HgZnS2 (space group Pna21) by r2SCAN + SOC → valence spin splitting 0.00 meV, valence spin splitting coefficient α 0.07 eV Å, conduction spin splitting 0.00 meV